DFT results

We ran r²SCAN on V5Ge2As (I4/mcm) and found that its ωp is 3.69 eV, its root mean square (RMS) electron velocity on the Fermi surface is 3.03 ×10⁵ m/s, its figure of merit ρ0λ is 11.5 ×10⁻¹⁶ Ω m², its lowest Drude plasma frequency is 3.47 eV, its maximum plasma frequency is 3.80 eV and its ρλ product along the best axis is 10.8 ×10⁻¹⁶ Ω m².